DFT results

Co2NiGe6 [P-3m1] was studied in r²SCAN, where its shear modulus μ equals 45 GPa and its Young's modulus equals 121 GPa. Within r²SCAN, the (0001) surface plane of Ca2Rh3Sb (calcium rhodium antimonide) [R-3m] is found to have a surface energy σ of 1.21 J/m².